DFT results

HISS gives V_O + S near the interface of a-La$_2$O$_3$ on a-SiO$_2$ (1.8 Å into the amorphous La2O3 from interface 1) (remark: one site in one model; a nearby site is lower; a lower state of another sort isn't counted; the defect moves or rebonds away from this site; includes a wider rearrangement of the stack; its depth differs with its charge; not checked against measurements) a binding energy (positive if bound) relative to a free S atom (charge +1 before and after) of 5.13 eV.
r2SCAN molecular dynamics gives one impact of a neutral 25 eV Cl atom on clean Mo(110) (incident along the normal, aimed at a point 0.1 Å from the highest Mo atom, on a line that passes 0.10 Å from Mo at the top and 1.47 Å from Mo 2.1 Å below the top, slab at 0 K, depths below the host's highest atom, negative above it) (remark: one trajectory, not a mean) a kinetic energy of the slab (at 38.1 fs) of 13.12 eV, a kinetic energy of the slab (at 79.6 fs) of 7.18 eV and a kinetic energy of the slab (at 376.3 fs) of 5.15 eV.
harmonic transition-state theory on RPBE//rev-vdW-DF2 gives COH* → CO* + H* on the Si/Ti-terminated C54-TiSi$_2$(131) surface (lattice parameters a < b < c) a log10 of the forward rate constant in s⁻¹ (200 °C) of 7.2, a log10 of the forward rate constant in s⁻¹ (300 °C) of 8.2, a log10 of the forward rate constant in s⁻¹ (400 °C) of 8.9 and a log10 of the backward rate constant in s⁻¹ (300 °C, per site at unit coverages) of -0.5.
r2SCAN+rVV10//rev-vdW-DF2 gives the elementary step *Al(CH$_3$CH(CH$_2$)CH$_3$)Cl → *Al(CH$_3$CH(CH$_2$)CH$_3$) + *Cl on the Al termination of Ni$_2$Al$_3$(10-11) (remark: this method puts whole depositions too far uphill) a reaction energy (each species adsorbed separately) of -0.50 eV.
r2SCAN+rVV10 on rev-vdW-DF2 geometries predicts that an ordered monolayer of the phosphonic acid C11H26NO3P (R-PO(OH)2 → RPO3H* + ½ H2, R = 11-aminoundecyl) on clean Cu(100) (3.94 molecules per nm², 1 per cell) (remark: this kind of calculation missed its lab check; such changes were mostly too negative) has a change in work function on coating of -2.42 eV.
rev-vdW-DF2 predicts that the step with initial state CF* and final state C* + F* on Pt (111) (remark: not checked against measurements) has a reaction energy (each species adsorbed separately) of 1.13 eV.
r2SCAN with semicore states predicts that a Zn atom (bonded to 4 O at 1.95 to 2.07 Å) in amorphous In-Ga-Zn oxide (In:Ga:Zn = 1:1:4) (defect-free, quenched sample 5) (remark: such values missed their lab check; a learned potential made the glass; the sign means little, as η is near 1) has a quadrupole coupling C_Q of ⁶⁷Zn of -16.0 MHz.
r²SCAN predicts that an ordered alloy formed by replacing 1 out of every 8 Al atoms with Sn in aluminum nitride (space group P6$_3$mc) (wurtzite structure, neutral Al7SnN8 cell of symmetry Cm, in tension along [0001], other stresses relaxed) (remark: the cell distorts with no load, and only one orientation of that was followed) has a transverse strain (perpendicular to the load and to [-12-10], at 1% tensile strain) of -0.2 %, a transverse strain (perpendicular to the load and to [-12-10], at 2.5% tensile strain) of -0.6 %, a transverse strain (perpendicular to the load and to [-12-10], at 5% tensile strain) of -1.1 %, a transverse strain (perpendicular to the load and to [-12-10], at 7.5% tensile strain) of -1.5 %, a transverse strain (perpendicular to the load and to [-12-10], at 10% tensile strain) of -1.7 % and a transverse strain (perpendicular to the load and to [-12-10], at 11.2% tensile strain) of -1.8 %.
r2SCAN+rVV10 predicts that the reaction Cu* + CNCH3(g) → Cu(CNCH3)* at a top Cu atom (originally bonded to 4 Cl) on CuCl2(001) (1.67 nm² cell) (remark: not checked against measurements; a lower magnetic state may exist; a structure isn't fully relaxed; another spin state is close in energy; includes a change of distant moments; its electronic state is in doubt) has a reaction energy of the ligand's uptake of -0.30 eV.
r²SCAN gives a Rh-on-Ga substitution in zincblende gallium phosphide (space group F-43m) (in its lowest form at each charge) (remark: the spin is unsure; not checked against measurements) an isotropic principal value of the elastic dipole (positive if it expands the crystal) (charge -1, Fermi level at the valence band top) of -1.4 eV.
PBE0-D3(BJ)/SMD//B3LYP-D4 gives the aqueous cleavage of the Ge-Si bond of Ge(OH)F2-SiH3 (a cluster model of SiGe) by OH⁻ (3 further explicit waters, etchant at 1 mol/L, associative path) (remark: this method missed its lab check; the change with temperature is unreliable; ωB97M-V's barriers for Ge and SiGe are far above those from measured etch rates) a log10 of the Eyring rate per bond in s⁻¹ (80 °C, 1 mol/L of etchant) of -7.9.
HSE06-D3(BJ)//r2SCAN+rVV10 gives the ligand transfer F* + AlCl3 → Cl* + AlFCl2, which hands Cl to a top Ga atom (originally bonded to 5 F) on GaF3(01-12) at its fivefold site (2.01 nm² cell) (remark: not checked against measurements; the ligand ends on another atom) a reaction energy (from the separated reactants to the separated products) of -0.47 eV.
RPBE gives S bound to a monovacancy in cobalt (space group P6$_3$/mmc) (ferromagnetic) (remark: not checked against measurements) a log10 of the vacancies per host atom needed to trap half of the S (100 °C) of -48.2, a log10 of the vacancies per host atom needed to trap half of the S (400 °C) of -27.3 and a log10 of the vacancies per host atom needed to trap half of the S (800 °C) of -17.6.
r²SCAN gives vacancy-assisted Rh migration in hafnium (space group P6$_3$/mmc) (on Hf's site, paired with a vacancy of Hf) (remark: this method missed its lab check on differences between solutes) an activation energy of diffusion with equilibrium vacancies of 3.18 eV and an activation energy of diffusion at a fixed vacancy concentration of 0.65 eV.
B2GP-PLYP-D3(BJ)//ωB97X-D3(BJ) gives the gas-phase dissociative ionization e⁻ + LaH(NMe2)2 → La(NMe2)2⁺ + H + 2 e⁻ (remark: not checked against measurements) a thermochemical threshold energy at 0 K of 7.39 eV.
HSE06 predicts that a complex of a Ca-on-Al substitution and a Si-on-Al substitution in alpha-alumina (charge +2, spin 1, about C1 symmetry, nucleus: O with 4 Al at 1.87 to 2.20 Å and 1 O at 2.15 Å, with the most spin) has an isotropic ¹⁷O hyperfine coupling a of -27.9 MHz, an axial ¹⁷O hyperfine coupling b (A∥ = a + 2b) of -44.1 MHz, a quadrupole coupling eQVzz/h of ¹⁷O of -9.32 MHz, a field-gradient asymmetry η of 0.36, a net spin on the atom (in its Voronoi cell) of 0.539 electrons and a net s spin on the atom (in its PAW sphere) of 0.011 electrons.
optB88-vdW//rev-vdW-DF2 predicts that the reaction IrO(EtCp)* → Ir(EtCp)* + O* on Ir(100) (remark: the same calculation in rev-vdW-DF2 missed its lab check; an adsorbate's ring lies on the surface, and has nearly left its metal) has an activation barrier from the adsorbed reactant of 0.57 eV.
r²SCAN gives a Ga atom (bonded to 5 O; 2.96 Å from the defect) at interstitial H (charge -1; as H on metal; nearest metals Ga at 1.6 Å, In at 2.6 Å, Ga at 2.7 Å, Zn at 2.7 Å and Ga at 2.8 Å) in amorphous 2:1:1 indium-gallium-zinc oxide (remark: such values missed their lab check; a learned potential made the glass; usually not the lowest form at this charge; the sign means little, as η is near 1) a quadrupole coupling C_Q of ⁷¹Ga of -9.1 MHz and a field-gradient asymmetry η of 0.98.
HSE06 gives Ga on Si's site next to interstitial H in zinc-blende SiGe (space group F-43m) (an ordered alloy, charge -1, spin 1/2, about Cs symmetry, nucleus: Ge with 1 H at 1.72 Å, 2 Si at 2.36 Å and 1 Ga at 2.40 Å, 3.29 Å from the atom with the most spin) (remark: this charge is never the stable one; probably depends on the cell's size) a net spin on the atom (in its Voronoi cell) of 0.134 electrons, a net s spin on the atom (in its PAW sphere) of 0.010 electrons and a net p spin on the atom (in its PAW sphere) of 0.086 electrons.
harmonic transition-state theory on r2SCAN+rVV10//rev-vdW-DF2 gives HCHO* dissociation to HCO* + H* on PF$_3$/Ru(0001) with 2.9 PF$_3$ species/nm² (1.02 nm² cell) (remark: the same calculation in rev-vdW-DF2 missed its lab check on clean surfaces' barriers) a log10 of the forward rate constant in s⁻¹ (200 °C) of 13.0, a log10 of the forward rate constant in s⁻¹ (300 °C) of 13.1, a log10 of the forward rate constant in s⁻¹ (400 °C) of 13.1 and a log10 of the backward rate constant in s⁻¹ (300 °C, per site at unit coverages) of 8.3.
r²SCAN gives an O atom (of a hydroxyl; neighbours In at 2.10 Å (which has 5 O), Zn at 2.24 Å (4 O), In at 2.28 Å (6 O); H at 0.975 Å; 0.97 Å from the defect) at interstitial H (charge -1; as a hydroxyl; nearest metals Ga at 2.5 Å, In at 2.6 Å, In at 2.7 Å, Zn at 2.8 Å and In at 2.8 Å) in amorphous 3:1:1 indium-gallium-zinc oxide (remark: such values missed their lab check; a learned potential made the glass; it may ionize in a larger cell; metals trap two of the electrons, and in HSE06 such forms are almost never as stable as charge +1) a quadrupole coupling C_Q of ¹⁷O of -5.49 MHz and a field-gradient asymmetry η of 0.12.
transition-state theory with Eckart tunneling on PW6B95-D3(BJ)//ωB97X-D3(BJ) gives the gas-phase protolysis SiF4 + PH3 → PH2SiF3 + HF (remark: the same calculation in ωB97M-V missed its lab check on rates) a log10 of the rate constant in cm³ molecule⁻¹ s⁻¹ (100 °C, high-pressure limit) of -44.9, a log10 of the rate constant in cm³ molecule⁻¹ s⁻¹ (200 °C, high-pressure limit) of -38.2, a log10 of the rate constant in cm³ molecule⁻¹ s⁻¹ (300 °C, high-pressure limit) of -33.7 and a log10 of the rate constant in cm³ molecule⁻¹ s⁻¹ (400 °C, high-pressure limit) of -30.5.
r2SCAN+rVV10 predicts that a Hf atom (in C7H11HfN; bonded to N and 5 C, and to 3 O of the surface) of the adsorbed product of the step O-H* + O-Hf(C5H5)(NMe2)2* → (O)2Hf(C5H5)(NMe2)* + HNMe2 (earlier: HfCp(NMe2)3 binds at O-H and loses NMe2 as HNMe2) on amorphous HfO2 with 6.7 OH per nm² (coverage 0.84 per nm²) (remark: one small patch, and a learned potential made the glass; the product may have lower forms) has a bond length Hf-N of 2.31 Å, a shortest bond length Hf-C of 2.50 Å, a longest bond length Hf-C of 2.55 Å, a shortest bond length Hf-O (to the surface) of 1.92 Å, a longest bond length Hf-O (to the surface) of 2.15 Å and a height above the adsorbate-free surface's top heavy atom of -0.4 Å.
r2SCAN+rVV10//rev-vdW-DF2 gives the reaction Rh(EtCp)(CO)2* → Rh(cyclo[C(CHCH3)CHCHCHCH])(CO)2* + H* on Rh(111) precovered with 1.3 (EtCp) per nm² (1.57 nm² cell) (remark: the same calculation in rev-vdW-DF2 missed its lab check on clean surfaces' barriers; the slab's lower magnetic state isn't used) an activation barrier from the adsorbed reactant of 0.55 eV and an energy of the transition state relative to the gas-phase reactant of -3.41 eV.